First-principles data

MVS run on LaTlSeTe (R3m) finished: hole mass (harmonic mean over directions) = 0.326 m_e